DFT-PBEsol run on BiCeLi3As [C2/m] finished: avg. distance from As to its 10 NNs = 2.897 Å, avg. distance from Bi to its 10 NNs = 3.012 Å